DFT results

1. InIr2La2 (C2/c, monoclinic), (11-3)-oriented surface: r2SCAN meta-GGA surface energy 1.01 J/m^2
2. AlAu3Cu4 (Immm, orthorhombic), (114)-oriented surface: r2SCAN meta-GGA surface energy 1.16 J/m^2
3. KNaPrNbO5 (P4/nmm), (101) surface: r2SCAN meta-GGA surface energy 0.66 J/m^2
4. Mo3W2Si3 (Ibam, orthorhombic), (100)-oriented surface: r2SCAN meta-GGA surface energy 2.64 J/m^2
5. In4HgSe3 (Pmn21, orthorhombic), (001)-oriented surface: r2SCAN meta-GGA surface energy 0.26 J/m^2
6. Sc2MgO (P63/mmc), (10-13) surface: r2SCAN meta-GGA surface energy 1.08 J/m^2
7. SnCd8Be7Ge16P32 (I-4, tetragonal), (110)-oriented surface: r2SCAN meta-GGA surface energy 0.70 J/m^2
8. Ti8C3N2 (C2/m, monoclinic), (111)-oriented surface: r2SCAN meta-GGA surface energy 2.38 J/m^2
9. Cu5Y18NaSi6S42 (R3, rhombohedral), (01-12)-oriented surface: r2SCAN meta-GGA (remark: perhaps lowered by a distortion) surface energy 0.77 J/m^2
10. AsTeSe4 (C2/m), (001) surface: r²SCAN+rVV10 surface energy 0.25 J/m^2
11. Fe2Sr2O5 (Fmmm, orthorhombic), (111)-oriented surface: r2SCAN meta-GGA (remark: may be polar) surface energy 1.07 J/m^2
12. SnPd2BaSb (P21/m, monoclinic), (111)-oriented surface: r2SCAN meta-GGA surface energy 0.77 J/m^2
13. Cs8Hg7NiH8F48 (Cm), (010) surface, no spin: r2SCAN meta-GGA (remark: may be polar) surface energy 0.20 J/m^2
14. Sc3BiS6 (P21/m, monoclinic), (20-1)-oriented surface: r2SCAN meta-GGA surface energy 0.46 J/m^2
15. tetraarsenic tetrasulfide (C2/c, monoclinic), (111)-oriented surface: r²SCAN+rVV10 surface energy 0.17 J/m^2
16. Cu16Cd8Si8TeSe24S7 (Cm), (11-2) surface: r2SCAN meta-GGA (remark: may be polar) surface energy 0.51 J/m^2
17. In5Se8 (F-43m, cubic), (311)-oriented surface: r²SCAN+rVV10 surface energy 0.30 J/m^2
18. Zr5C4 (P-1, triclinic), (113)-oriented surface: r2SCAN meta-GGA surface energy 1.84 J/m^2
19. Al4Mo (Cm, monoclinic), (041)-oriented surface: r2SCAN meta-GGA surface energy 1.61 J/m^2
20. In3NbTi4 (P4/mmm, tetragonal), (110)-oriented surface: r2SCAN meta-GGA surface energy 1.78 J/m^2
21. SnNi2Tb2 (Immm, orthorhombic), (112)-oriented surface, no spin: r2SCAN meta-GGA surface energy 1.13 J/m^2
22. Cu2InS3 (Fdd2), (010) surface: r2SCAN meta-GGA surface energy 0.54 J/m^2
23. ZnCu6O8 (Fm-3m, cubic), (111)-oriented surface: r2SCAN meta-GGA surface energy 0.75 J/m^2
24. Al2Sr2O5 (Ima2, orthorhombic), (411)-oriented surface: r²SCAN+rVV10 (remark: may be polar) surface energy 1.50 J/m^2
25. nickeline (nickel arsenide) (P63/mmc, hexagonal), (20-21)-oriented surface, no spin: r²SCAN+rVV10 surface energy 1.17 J/m^2
26. vanadium pentoxide (Pnma, orthorhombic), (001)-oriented surface: r²SCAN+D4 surface energy 0.18 J/m^2
27. TaO (Pm-3m), (100) surface: r2SCAN meta-GGA surface energy 1.82 J/m^2
28. Sm3WO7 (C2221), (100) surface: r2SCAN meta-GGA surface energy 1.28 J/m^2
29. silver tantalate (R-3c, rhombohedral), (10-14)-oriented surface: r2SCAN meta-GGA surface energy 1.00 J/m^2
30. CuAg2PS4 (I-4, tetragonal), (001)-oriented surface: r2SCAN meta-GGA surface energy 0.32 J/m^2
31. Hf10Ga3Sb3 (P-62m), (10-10) surface: r2SCAN meta-GGA surface energy 1.64 J/m^2
32. Ba3SrCa2W2O12 (P1), (10-1) surface: r2SCAN meta-GGA surface energy 1.04 J/m^2